Simulation summary

tetragonal Co2Si2W [#139] | PET-OMat-S (machine-learned potential) (remark: without LO-TO splitting) | highest zone-center phonon 567 cm⁻¹
orthorhombic Ge5S3Se2 [#71] | GGA-PBEsol (remark: without LO-TO splitting) | highest zone-center phonon 232 cm⁻¹
trigonal Cu4In3Sn3 [#156] | PET-OMat-S (machine-learned potential) (remark: without LO-TO splitting) | highest zone-center phonon 184 cm⁻¹
tetragonal MoO6Sc2 [#121] | GGA-PBEsol (remark: without LO-TO splitting) | highest zone-center phonon 951 cm⁻¹
tetragonal S2Sb2Te [#139] | PET-OMAD-S (machine-learned potential) (remark: without LO-TO splitting) | highest zone-center phonon 286 cm⁻¹
tetragonal Al2PtRu [#123] | GGA-PBEsol (remark: without LO-TO splitting) | highest zone-center phonon 340 cm⁻¹
zinc chloride, two-dimensional (2D) nanosheet, in-plane εxx = εyy = +1.5% | GGA-PBEsol (remark: without LO-TO splitting) | highest zone-center phonon 270 cm⁻¹
tetragonal tantalum dioxide [#88], shear strain of +3% between the [110] and [001] directions | HSE (remark: without LO-TO splitting) | highest zone-center phonon 839 cm⁻¹
rhombohedral N3P5Pb4 [#146] | PET-OMat-S (machine-learned potential) (remark: without LO-TO splitting) | highest zone-center phonon 871 cm⁻¹
CoCuAl [P3m1] | EAM (force field) (remark: without LO-TO splitting) | highest zone-center phonon 305 cm⁻¹
Au2AgSb [P4/mmm] | GGA-PBEsol (remark: without LO-TO splitting) | highest zone-center phonon 131 cm⁻¹
trigonal C2NbZr [#164] | PET-OMat-S (machine-learned potential) (remark: without LO-TO splitting) | highest zone-center phonon 659 cm⁻¹